DFT results

Compound	Symmetry	Case	Functional	Remark	Result	observed
Si7PH7	Pm	-	r2SCAN+rVV10	-	volume 16.4 Å³/atom	-
Ti2Mo3S10	Cm	wavelength: 633, thickness: 10	r2SCAN meta-GGA	-	redness a* less yellowness b* -2	-
tetragonal GeHgLi2Se4	I-42m	-	the Wannier-Mott model (on r2SCAN's masses and permittivity)	-	radius of the exciton by the Wannier-Mott model 28.6 Å; binding energy of the exciton by the Wannier-Mott model 0.039 eV	-
tetragonal As3Cd2KMg2	P-4m2	-	GGA-PBEsol	without LO-TO splitting	top optical phonon 265 cm-1	-
cubic Cl6RbTlZr	F-43m	-	r2SCAN meta-GGA	-	net moment 0.00 μB/atom	-
monoclinic rubidium azide	C2/m	-	r2SCAN+rVV10	-	volume 17.7 Å³/atom	-
orthorhombic OsSiW	Pnma	-	r2SCAN meta-GGA	-	volume 14.1 Å³/atom	-
rhombohedral selenium(VI) oxide	R-3c	-	r2SCAN meta-GGA	-	density 5.54 g/cm³; energy above competing phases 350 meV/atom; cohesive energy 2.95 eV/atom	SeO3 (tetragonal, P-421c): density 3.44 g/cm³ (298 K)
AlB2-type scandium diboride	P6/mmm	-	r2SCAN meta-GGA	-	root-mean-square Fermi velocity 6.49 10⁵ m/s; ratio of the middle to the lowest plasma frequency 1.1	-
vacancy-ordered double perovskite thallium hexachlorozirconate	Fm-3m	-	vdW-DF-cx	-	energy of formation -1.65 eV/atom	-
shandite Co3InS2Sn	-	-	r2SCAN meta-GGA	-	volume 15.4 Å³/atom	-
tetragonal AlNiSi	P4/nmm	-	r2SCAN meta-GGA	-	energy of formation -0.48 eV/atom	-